{"compound": "Zr3Nb2MoN6", "space_group": "P-6m2, No. 187", "method": "r2SCAN", "lattice constant a [Å]": 3.042, "lattice constant c [Å]": 16.73}
{"compound": "antiperovskite Sr3SnO", "system": "As_Sn, 25% As", "method": "r2SCAN", "lattice constant a [Å]": 5.109, "mean distance from the doped site to its 12 nearest neighbours [Å]": 3.611, "change in volume per atom [%]": -2.197}
{"compound": "IrCo", "space_group": "R3m, No. 160", "method": "r2SCAN", "remark": "not the ground state", "lattice constant a [Å]": 2.655, "lattice constant c [Å]": 50.49}
{"compound": "YSc6N7", "space_group": "Immm", "method": "r2SCAN", "lattice constant a [Å]": 3.218, "lattice constant b [Å]": 4.572, "lattice constant c [Å]": 22.58}
{"compound": "Bi2Te3", "system": "sheet", "method": "r2SCAN", "lattice constant a [Å]": 4.390, "lattice constant b [Å]": 11.04, "height between the outermost atoms [Å]": 6.569}
{"compound": "scheelite-type CaMoO4", "space_group": "I41/a, No. 88", "system": "Ti_Mo, 1 in 8", "method": "PBEsol", "lattice constant a [Å]": 5.202, "lattice constant c [Å]": 11.31, "mean distance from the doped site to its 4 nearest neighbours [Å]": 1.830, "change in volume per atom [%]": -0.101}
{"compound": "Bi4Si3O12", "space_group": "I-43d", "system": "Te substituting for Bi, 1 in 8", "method": "r2SCAN", "lattice constant a [Å]": 10.33, "mean distance from the doped site to its 3 nearest neighbours [Å]": 2.049, "change in volume per atom [%]": 0.629}
{"compound": "HfNi2Si2", "space_group": "I4/mmm, No. 139", "system": "Pb_Ni, 10% Pb", "method": "r2SCAN", "lattice constant a [Å]": 3.764, "lattice constant c [Å]": 9.882, "mean distance from the doped site to its 4 nearest neighbours [Å]": 2.563, "change in volume per atom [%]": 4.904}